Computed values

At the HSE06-D3(BJ)//r2SCAN+rVV10 level, the reaction Mn* + 2 Cl* + 2 Hhfac(g) → Mn vacancy + Mn(hfac)2(g) + 2 HCl(g) at a top Mn atom (originally bonded to 5 Cl) on MnCl2(10-14) (1.58 nm² cell) (remark: r2SCAN+rVV10 missed its lab check on which materials etch) shows a ΔE_rxn per atom removed (overall reaction) of 2.63 eV. At the ωB97M-V//ωB97X-D3(BJ) level, gaseous FeCpH(CO) (name: carbonyl(cyclopentadienyl)hydridoiron) shows a ΔE for cation relaxation from the neutral equilibrium structure to a rearranged structure of -1.04 eV and an energy of the relaxed anion relative to the anion at the neutral geometry of -0.14 eV. According to PBEsol ΔSCF on r2SCAN+rVV10 geometries, a C atom (bonded to H, O and 2 C) of intact adsorbed iPrOH on amorphous Al2O3 bearing 7.2 fluorine atoms per square nanometer (surface coverage 0.90 nm⁻²) (remark: not checked against measurements; one small patch, and a learned potential made the glass; the surface is metastable, as it has a lower form) has a core-level C 1s binding-energy shift (relative to C bonded to H, O and 2 C in gaseous iPrOH) of 1.11 eV. At the r2SCAN+SOC level, AuCu3-type Ga3Lu (remark: not checked against measurements) shows a squared free-carrier (Drude) plasma energy of 55.9 eV².